First-principles data

Within HSE06 on r²SCAN geometries, a Ga atom (bonded to 4 O; 2.56 Å from the defect) at interstitial H (charge -1; as a hydroxyl; nearest metals Zn at 2.5 Å, Ga at 2.6 Å, Ga at 2.6 Å, Zn at 2.7 Å and In at 3.0 Å) in InGaZnO₄ in the amorphous state (remark: such values missed their lab check; a learned potential made the glass; it may ionize in a larger cell; metals trap two of the electrons, and in HSE06 such forms are almost never as stable as charge +1; includes a lasting rearrangement of the glass) is found to have a quadrupole coupling C_Q of ⁷¹Ga of 8.3 MHz.